an O vacancy with added F near the interface of amorphous Al2O3 on amorphous SiO2 (1.2 Å into the amorphous Al2O3 from interface 2) was studied in r²SCAN (remark: one site in one model; not checked against measurements), where its binding energy (positive if bound) relative to interstitial F 4.7 Å into the amorphous SiO2 (Fermi level at the CBM of amorphous Al2O3) equals -1.00 eV. Within r²SCAN, an O vacancy plus F close to the interface between monoclinic-phase HfO2(001) and amorphous SiO2 (2.0 Å into the amorphous SiO2 from interface 1) (remark: one site in one model; not checked against measurements) is found to have a binding energy (positive if bound) relative to interstitial F 4.7 Å into the amorphous SiO2 (Fermi level at the VBM of monoclinic HfO2) of 3.23 eV and a binding energy (positive if bound) relative to interstitial F 4.7 Å into the amorphous SiO2 (Fermi level at mid-gap of monoclinic HfO2) of 3.23 eV.